{"formula": "K2AgInAs2", "sg": "Ibam", "case": "temperature: 300", "xc": "Boltzmann equation in PET-MAD, on a structure that the potential relaxed and DFT didn't", "average phonon linewidth as a percentage of frequency at 300 K from a BTE calculation with a machine learning potential (MLP) [%]": 9.80}
{"formula": "GeSe", "sg": "Cmc2_1, No. 36", "xc": "HSE06, on the structure from r²SCAN+D4, of the electrons alone, at long wavelengths", "HSE06 birefringence": 0.922, "HSE06 refractive index": 4.595, "lab value": "GeSe (Pnma): refractive index = 4.25 (at 589 nm)"}
{"formula": "Zn(OH)2·H2O", "sg": "P1, No. 1", "xc": "PBEsol", "largest e_33 over all crystal orientations [C/m²]": 0.59, "highest longitudinal piezoelectric charge constant [pC/N]": 15.0, "g_33,max [mV m/N]": 271.8, "largest shear piezoelectric strain constant [pC/N]": 24.5, "hydrostatic piezoelectric coefficient d_h [pC/N]": 12.1, "largest squared coupling factor of the longitudinal thickness mode [%]": 12.9}
{"formula": "Sn5Ba3KSbO16", "sg": "P2_1/m, No. 11", "xc": "r2SCAN", "mass density [g cm⁻³]": 5.63, "ΔE vs. competing phases [meV/atom]": 50, "cohesion energy [eV per atom]": 4.89}
{"formula": "Sc6Si10O29", "sg": "P-1", "xc": "r2SCAN", "remark": "without LO-TO splitting", "highest Γ-point phonon frequency [cm⁻¹]": 1202}
{"formula": "SrAl2O7B2", "sg": "P312, No. 149", "xc": "r2SCAN", "modulus of rigidity (G) [GPa]": 22, "Young's modulus E [GPa]": 63}
{"formula": "SrGe3Si4", "sg": "P-3m1", "xc": "r2SCAN", "bulk elastic modulus [GPa]": 73}
{"formula": "CdBeAs4", "sg": "F222, No. 22", "xc": "r²SCANh", "atomic volume [Å3/atom]": 21}